Calculated properties

a-SiO2 with 4.1 surface OH sites per nm², band of the antisymmetric C-H stretch of CH3 bonded to N (the 3rd highest in wavenumber of 3 such; one mode per cell) at the reacting site before the step O-H* + (O)2Hf(NEtMe)2* → (O)3Hf(NEtMe)* + HNEtMe (earlier: Hf(NEtMe)4 binds at O-H and loses NEtMe as HNEtMe, then the grafted group loses NEtMe as HNEtMe to another O-H), A_cell = 1.5 nm² | r²SCAN+rVV10 (remark: not checked against measurements; one small patch, and a learned potential made the glass) | infrared intensity per cell for polarization perpendicular to the surface 1.9 km/mol